| compound | symmetry | case | theory | remark | surface energy [J/m2] |
|---|---|---|---|---|---|
| NO32Sn3Ti12 | C2 | (100)-oriented surface | DFT-r2SCAN | - | 1.50 |
| MoO3Y | Pnma | (001)-oriented surface | DFT-r2SCAN | - | 1.65 |
| CaHfO3 | R3c | (01-12)-oriented surface | DFT-r2SCAN | - | 1.46 |
| B4Co4MgSc | P21/m | (10-1)-oriented surface, ISPIN = 1 | DFT-r2SCAN | - | 2.17 |
| AgCuSnTe3 | P21/m | (102)-oriented surface | r2SCAN+rVV10 | - | 0.34 |
| Ag16B8Ga7S32Sc | I-4 | (100)-oriented surface | DFT-r2SCAN | perhaps lowered by a distortion | 0.78 |
| Al4LaMg | P6/mmm | (10-11)-oriented surface | DFT-r2SCAN | - | 1.11 |
| Ag2MgSe4Si | I-42m | (001)-oriented surface | r2SCAN+rVV10 | may be polar | 1.14 |
| CaGeSr | Pnma | (102)-oriented surface | r2SCAN+rVV10 | - | 0.87 |
| Ti2Ni3Be | P63/mmc | (20-23) surface | DFT-r2SCAN | - | 2.38 |
| Cs2F6RbY | Fm-3m | (110)-oriented surface | DFT-r2SCAN | - | 0.26 |
| Hf3TaAl2C2 | P3m1 | (0001) surface | DFT (LDA) | - | 2.09 |
| BaGe3Pd | I4mm | (112)-oriented surface | DFT-r2SCAN | - | 0.73 |
| c-N4Zr3 | I-43d | (411)-oriented surface | DFT-r2SCAN | may be polar | 2.25 |
| CoHf3 | Cmcm | (010)-oriented surface | DFT-r2SCAN | - | 1.76 |
| FeNi4 | I4/m | (001)-oriented surface | DFT-r2SCAN | - | 2.51 |